Compound & Space group & System & Theory & Remark & Result \\
\hline
pristine hexagonal La2O3(0001) & - & N atom (bonded to 2 C and Hf) of intact adsorbed Hf(NMe2)4, surface coverage 0.83 nm⁻² & r2SCAN on r2SCAN+rVV10 geometries & a little less sure, as it converged slowly & QTAIM charge of N in the presence of the core hole, including the hole's charge -1.21 e; Bader electrons gained by the adsorbate upon core-hole creation (overestimates the charge transfer) 0.18 \\
V_O near the a-ZrO2/a-Al2O3 interface & - & a-Al2O3 side, 1.9 Å from interface 1, site with 3 Al nearest neighbors & TASK & one site in one model; shallow levels aren't counted; includes a wider rearrangement of the stack; a lower structure may be missing & equilibrium charge state for EF = E_VBM of a-ZrO2 2 e; stable charge state at the CBM of amorphous ZrO2 0.00 e \\
Mg-doped polar orthorhombic HfO2 (Pca2₁) with Mg on 3.12% of cation sites and charge-compensating vacancies on 1.56% of O sites & - & in-plane lattice fixed to the polar phase's (001) plane at +2% biaxial strain, most stable orientation of this phase, one Hf31MgO63 special quasirandom structure & LDA & not checked against measurements & pseudocubic short-axis length 4.915 Å; median of the three pseudocubic lattice parameters 5.075 Å; max(apc, bpc, cpc) 5.277 Å \\
CH3NH* → CH2NH* + H*, Al/Cu-terminated θ-CuAl2(101) & - & - & harmonic transition-state theory on rev-vdW-DF2 & this method missed its lab check on barriers & 200 °C forward rate constant, log10(k/s⁻¹) -0.5; 300 °C forward rate constant, log10(k/s⁻¹) 1.8; 400 °C forward rate constant, log10(k/s⁻¹) 3.5; base-10 logarithm of the per-site reverse rate constant in s⁻¹ at 300 °C and unit coverages 6.1 \\
gaseous BH2(OtBu) & - & name: (tert-butoxy)borane & binary-encounter-Bethe (BEB) theory on Hartree-Fock orbitals with an ωB97M-V threshold & this method missed its lab check & peak electron-impact TICS 14.0 Å² \\
InGaZnO4 quenched into the amorphous state at 3 K ps⁻¹ & - & O atom (of a hydroxyl; neighbours Ga at 1.85 Å (which has 4 O), Ga at 2.14 Å (5 O); H at 0.992 Å; 0.99 Å from the defect) at interstitial H (charge +1; as a hydroxyl; nearest metals Ga at 2.3 Å, Ga at 2.6 Å, In at 2.8 Å, In at 3.1 Å and In at 3.1 Å), 1 eV smearing, energy calibration from the experimental ZnO peak position & LAK with a full core hole on r2SCAN geometries & not checked against measurements; a learned potential made the glass & absolute height of the 1st of 2 peaks in the oxygen K-edge absorption spectrum 1.27 Mb; peak absorption cross section at the oxygen K edge (2nd peak out of 2) 1.15 Mb \\
diamond (carbon) & - & sulfur-aluminum pair (S_C–Al_C), charge 0, spin 1/2, about Cs symmetry, nucleus: C with 4 C at 1.53 to 1.55 Å, 3.02 Å from the atom with the most spin, mean of 2 alike & HSE & - & A(¹³C) principal value (smallest in magnitude) 13.6 MHz; principal ¹³C hyperfine coupling constant of intermediate magnitude 13.7 MHz; ¹³C hyperfine tensor eigenvalue with the largest absolute value 15.6 MHz; core-polarization contribution to the ¹³C isotropic hyperfine coupling constant 0.11 MHz \\
amorphous In-Zn mixed oxide with a molar In-to-Zn ratio of 2:1 & - & O atom (bonded to 4 In; 2.78 Å from the defect) at interstitial H (charge -1; as H on metal; nearest metals In at 1.8 Å, In at 1.8 Å, In at 3.2 Å, In at 3.5 Å and In at 3.6 Å) & LAK on r2SCAN geometries & such values missed their lab check; a learned potential made the glass; usually not the lowest form at this charge; includes a lasting rearrangement of the glass & NQCC C_Q for ¹⁷O 2.79 MHz \\
aqueous Si-O bond cleavage by the HF + H3O⁺ pair in the silylated oxide or low-k film cluster model SiH(CH3)2-OSiH3 & - & direct mechanism with no adduct intermediate, 3 additional explicit waters, preformed etchant complex at 1 mol/L & ωB97M-V/SMD//B3LYP-D4 & this method missed its lab check & Gibbs free energy barrier at 25 °C (largest rise from the reactants or any preceding minimum) 70.7 kJ/mol; log10(k_Eyring/s⁻¹) per bond at 25 °C with 1 mol/L pre-associated etchant 0.4 \\
C-type yttria & - & vanadium substitutional on yttrium, energetically preferred configuration in each charge state & HSE & the supercell may bias an open shell's anisotropy; not checked against measurements & variation in defect formation energy with Fermi level at the top of the valence band, charge state +1, isotropic volume change of -1.5% -207 meV; variation in defect formation energy with Fermi level at the top of the valence band, charge state +1, isotropic volume change of +1.5% 189 meV; change in defect formation energy at -2% biaxial strain in the (001) plane, most favorable orientation, charge state +1, Fermi level at the VBM -290 meV; change in defect formation energy at +2% biaxial strain in the (001) plane, most favorable orientation, charge state +1, Fermi level at the VBM 246 meV; ΔE_form (-1% strain, uniaxial stress ∥ [110], q = +1, EF at VBM, most stable orientation) -58 meV; ΔE_form (+1% strain, uniaxial stress ∥ [110], q = +1, EF at VBM, most stable orientation) 50 meV \\
gaseous HNO & - & name: nitroxyl & binary-encounter-Bethe (BEB) theory on Hartree-Fock orbitals with an ωB97M-V threshold & this method missed its lab check & peak electron-impact TICS 3.37 Å² \\
Zr in hcp Ru at the symmetric tilt grain boundary with boundary plane (11-24) and rotation axis [1-100] & - & solute at the most compressed Ru site of the GB, 1 atom per 0.65 nm² & r²SCAN & this method missed its lab check & E_seg relative to a substitutional site in bulk Ru (negative if bound) -0.08 eV \\
clausthalite (lead selenide) & - & niobium substitutional on lead (Nb_Pb) & DD-RSH-CAM & a less sure level; a charge may not be stable; this method missed its lab check on levels & E_ZPL (electron capture, initial charge +3) 0.27 eV; Franck–Condon relaxation energy on electron trapping by the +3 charge state 0.19 eV; mean phonon energy ħω for electron capture at q = +3 19 meV; lower bound on the Huang–Rhys factor S for electron capture in charge state +3 10.3; classical barrier height Eb for radiationless electron capture at defect charge +3 0.01 eV \\
initially bare amorphous HfO2, then modified (added HCl: 0.8 per nm²) & - & recoil ejection of HfCl from the surface, kick along the outward normal to the group HfCl as a whole, which has 5 Hf-O bonds to the surface and whose Hf lies 2.21 Å below the highest atom, 1.19 nm² cell at 0 K & r2SCAN+rVV10 on r2SCAN geometries & not checked against measurements; a learned potential made the glass & neutral HfCl removal energy at frozen geometry 20.00 eV \\
shorted FeCAP made of (001)-oriented Pca21 ZrO2 and Mo(110) electrodes & - & 8 cation planes thick, bcc Mo strained to fit the film, abrupt single-domain model, polarization counted from cubic fluorite, with 1/2 O removed and 1/2 F added for each outermost cation at its top interface & PBEsol on r2SCAN+rVV10 geometries & not checked against measurements; such voltages were far off in lab checks, mostly with the wrong sign & (φn^top − φn^bottom)/e at zero displacement field 0.05 V \\
an extra Cl atom in amorphous Mo2C & - & in one cell, at the highest saddle of the easiest endless path, with nearby atoms Mo 2.25, Mo 2.30, Mo 2.32, Mo 2.38, C 2.56, Mo 2.72, Mo 2.86 Å away, without zero-point energy & RPBE on rescaled r2SCAN geometries & not checked against measurements; the glass itself settled at a site, which makes this unsure; a most stable site has a host atom moved to another place, and a lower one may have been missed; for H in metallic glasses such barriers are mostly above the measured ones; a learned potential made the glass & Ea for diffusion 2.68 eV \\
amorphous-phase HfAl2O5 & - & one H2 molecule, most favorable site in one cell, center to nearest glass atom 2.29 Å before insertion, shortest contact after insertion 2.01 Å for H–O & r2SCAN on r2SCAN+rVV10 geometries & not checked against measurements; a learned potential made the glass; for the intact gas, which may also react with the glass & incorporation energy E_inc (free-gas reference, negative means bound) 0.46 eV \\
the aqueous oxidation of the Ge-H bond of Ge(SiH3)3-H (a cluster model of SiGe) by ClO⁻ & - & 3 further explicit waters, etchant at 1 mol/L, one-step oxidation & r2SCAN-D4/SMD//B3LYP-D4 & this method missed its lab check; the change with temperature is unreliable; B3LYP-D4 and ωB97M-V disagree, so the saddle may be misplaced; only the oxidant's O transfer was searched, and its Cl transfer may be much faster; ωB97M-V's barriers for Ge and SiGe are far above those from measured etch rates & log10 of the Eyring rate constant per bond (s⁻¹) at 80 °C and 1 M etchant 2.6 \\
HF adsorbate on the Si-terminated (021) surface of ZrSi2 (axis setting c < a < b) & - & - & optB88-vdW//rev-vdW-DF2 & the same calculation in rev-vdW-DF2 missed its lab check on binding energies & harmonic ΔG_ads at 200 °C, 10 Pa 0.55 eV; harmonic ΔG_ads at 300 °C, 10 Pa 0.77 eV; harmonic ΔG_ads at 400 °C, 10 Pa 0.98 eV \\
a Ge dangling bond (backed by two Ge and one Si) near the interface of SiO2 on relaxed Si0.25Ge0.75(001) & - & 0.5 Å into the Si0.25Ge0.75 from interface 2, total charge 0, reaction: Ge• + HF → Ge-F + H & r2SCAN+rVV10 & one path at one site in one model; the released atom ends up bonded, not free; not checked against measurements & Ea,fwd 1.20 eV; reverse barrier 1.36 eV; total-energy change from initial to final state -0.16 eV \\
hexagonal Ta2AlC & P6_3/mmc & iridium diffusion by exchange with a vacancy, substitutional on the Al site, paired with V_Al & r²SCAN & not checked against measurements; activation energies built on it missed their lab check & migration barrier within the (001) plane 0.94 eV; highest transition-state energy among the impurity hops, referenced to the ground-state impurity–vacancy complex 0.94 eV \\
beta-gallium(III) oxide & C2/m & oxygen-zirconium pair (O_i–Zr_Ga), energetically preferred configuration in each charge state & HSE & the pair may not be bound; the supercell may bias an open shell's anisotropy; not checked against measurements & Fermi level above EV at which the stable charge state changes between +2 and +1, for a hydrostatic volume change of -1.5% 0.862 eV; Fermi level above EV at which the stable charge state changes between +2 and +1, for a hydrostatic volume change of +1.5% 0.891 eV; thermodynamic transition level ε(+2/+1) relative to the valence band maximum under -2% biaxial strain in the (001) plane 0.795 eV; thermodynamic transition level ε(+2/+1) relative to the valence band maximum under +2% biaxial strain in the (001) plane 0.858 eV; ε(+2/+1) − E_VBM under [100] uniaxial stress at -1% strain 0.882 eV; ε(+2/+1) − E_VBM under [100] uniaxial stress at +1% strain 0.868 eV \\
Ta-O bond breaking by H3PO4(aq) in Ta2O5 modeled as a TaO(OH)2-OTaO(OH)2 cluster & - & pathway with the entering group first bound to the metal, at 1 M etchant with 3 more explicit waters & ωB97M-V/SMD//B3LYP-D4 & this method missed its lab check; the metal has fewer neighbors than in many solids, so may react far more easily than its film; the metal may hold too few waters; ωB97M-V's barriers on metals are below measured ones; forms with a further bridge, which can be much lower, were left out & gas-phase electronic contribution to the activation free energy at 25 °C 156.3 kJ/mol; continuum solvation contribution to ΔG‡ at 25 °C -92.8 kJ/mol; ZPE correction to the activation free energy at 25 °C -3.1 kJ/mol; thermal enthalpy contribution to ΔG‡ at 25 °C -2.3 kJ/mol; -TΔS term in the Gibbs free energy barrier at 25 °C 2.4 kJ/mol \\
NH2/NH-terminated β-Si3N4(10-10) (4.5 NH2/nm², 4.5 NH/nm²) & - & etch step (*N)2SiF2 + H2O(g) → (*N)SiF2(OH) + *NH (H2O breaking the Si-N back bond; once the site has reacted with 1 HF), 1.32 nm² slab model & RPBE//r2SCAN+rVV10 & r2SCAN+rVV10 missed its lab check on barriers; a lower path may exist & energy barrier from the adsorbed reactants to the transition state 1.99 eV; transition-state energy relative to the separated reactants 1.70 eV; reverse barrier 1.54 eV \\
decomposition of chemisorbed or physisorbed CH3CCH to surface-bound CH2CCH and H on Al/Ru-terminated RuAl(110) & - & - & RPBE//rev-vdW-DF2 & not checked against measurements & ΔEr (each adsorbed species calculated separately) 0.39 eV \\
cubic boron nitride & - & sulfur-carbon pair (S_N–C_N), energetically preferred configuration in each charge state & r²SCAN & not checked against measurements & lowest principal elastic dipole moment at charge 0 (positive sign: defect expands the lattice) 26.5 eV; P2 (q = 0), elastic dipole tensor eigenvalue with P1 ≤ P2 ≤ P3 (positive for expansion) 27.0 eV; highest principal component of the elastic dipole tensor, P_max (charge state 0, positive for expansion of the host) 27.3 eV \\
ordered Hf0.5Zr0.5O2 & Pc & vacancy-silicon pair (V_O–Si_Hf), at an O site coordinated by 2 Hf and 1 Zr (mean distance 2.11 Å), magnetic moment 0 μB in charge state 0 and 1 μB in charge state -1, metastable configuration in charge state -1 & HSE & it has rearranged away from the named sites & (0/−1) CTL above the VBM 5.08 eV; (0/−1) CTL below the CBM 0.54 eV \\
4H-silicon carbide & - & complex formed by a vanadium substitutional on silicon and a sulfur substitutional on carbon, 4H polytype, charge 0, spin 3/2, on the quasi-cubic site of C and the quasi-cubic site of Si, about Cs symmetry, nucleus: Si with 4 C at 1.82 to 1.91 Å, 3.14 Å from the atom with the most spin, mean of 2 alike & HSE & - & Voronoi atomic spin population ρ 0.022 electrons; s-orbital spin population in the atom's PAW sphere 0.009 electrons; site-projected net spin of p character (PAW sphere) 0.007 electrons \\
theta-Al2O3 & C2/m & Ga on Al's site next to Si on Al's site, charge 0, spin 1/2, on the Al site with 4 O at a mean 1.77 Å and the Al site with 4 O at a mean 1.77 Å, about C1 symmetry, nucleus: Ga with 4 O at 1.84 to 1.95 Å, part of the defect, 2.56 Å from the atom with the most spin & HSE & this charge is never the stable one; the isotropic part lacks core polarization & gallium-69 contact hyperfine constant 1664 MHz; Ga-69 dipolar hyperfine constant A_dip (A∥ = A_iso + 2A_dip) 50.2 MHz \\
surface reaction Si3H8(ads) → SiH3SiHSiH3(ads) + H(ads) on Co/Si-terminated CoSi(100) with 13.7 Si adatoms per nm² & - & lateral cell area: 1.17 nm² & rev-vdW-DF2 & - & transition-state Si–H bond length for the bond being broken 1.69 Å; rigid-slab imaginary frequency at the first-order saddle point, given as a positive number 263 1/cm; net Bader charge of the adsorbate at the transition state -0.27 e; zero-point energy correction to the forward activation energy -0.08 eV \\
an O vacancy in a stack of monoclinic HfO2(010) between Mo(110) electrodes & - & 6.6 Å from the electrode's outer plane at interface 2, in the monoclinic HfO2, at a site bonded to 4 Hf, 9.4×10¹³ per cm² & LAK & one site in one model; only metastable here & formal charge state of the defect at the electrode's EF 0.00 e; Bader electron transfer from the defect to the electrode 0.02 \\
amorphous-phase TiO2 & - & one triplet O2 molecule, at one cell's bottleneck, in a ring of 5 Ti and 5 O atoms, centred 1.63 Å from the nearest atom of the undisturbed glass, closest contact O to O 2.26 Å & rev-vdW-DF2 on r2SCAN+rVV10 geometries & not checked against measurements; a learned potential made the glass; bonds of the glass change; the search can miss sites where the gas takes an electron or reacts & percolation barrier for permeation through the glass, measured from the free gas 2.56 eV; bottleneck energy of the easiest diffusion path through the glass, relative to the most stable site 2.34 eV \\